Computed values

Within DFT (PBE), TiPdPtNiSi4 (space group Pm) (1 + 1 superlattice) is found to have a formation energy per atom of -0.49 eV atom⁻¹.
Within DFT (PBEsol), HfWO4 (space group No. 65) (remark: doubtful: it includes the strain energy of another functional's geometry) is found to have a formation energy per atom of -2.59 eV atom⁻¹.
Within DFT (PBEsol), Pb2K2PSb (space group No. 156) (remark: doubtful: it includes the strain energy of another functional's geometry) is found to have a formation energy per atom of -0.25 eV atom⁻¹.
Within DFT (PBE), ordered AlSb0.5As0.5 (space group No. 25) (3 + 3 superlattice) is found to have a formation energy per atom of -0.30 eV atom⁻¹.
Within SevenNet-0 (machine-learned potential), a sheet of TlGaSeTe (remark: doubtful: it includes the strain energy of another functional's geometry) is found to have a formation energy per atom of -0.24 eV atom⁻¹.
NbZrTa2Si3Ge (space group No. 6) (1 + 1 superlattice) was studied in MACE-MPA-0 (machine-learned potential), where its formation energy per atom equals -0.36 eV atom⁻¹.
In experiments on HCdOCl (P63mc), the formation enthalpy is -119 kcal/mol (298 K). Within SevenNet-l3i5 (machine-learned potential), HCdOCl (space group No. 186) is found to have a formation energy per atom of -1.10 eV atom⁻¹.
Within DFT (PBE), B2NAs (space group No. 160) is found to have a formation energy per atom of 0.16 eV atom⁻¹.
VCo2Sn (space group Fm-3m) was studied in DFT-LDA (remark: doubtful: it includes the strain energy of another functional's geometry), where its formation energy per atom equals -0.10 eV atom⁻¹.
Within DFT (PBE), Ti2ZrHfGe4 (space group No. 10) (2 + 2 superlattice) (remark: doubtful: it includes the strain energy of another functional's geometry) is found to have a formation energy per atom of -0.47 eV atom⁻¹.
ordered GaSb0.75P0.25 (space group No. 215) was studied in r2SCAN meta-GGA, where its formation energy per atom equals -0.25 eV atom⁻¹.
Hf3Zr3AlSn (space group R3) (1 + 1 superlattice) was studied in r2SCAN meta-GGA, where its formation energy per atom equals -0.26 eV atom⁻¹.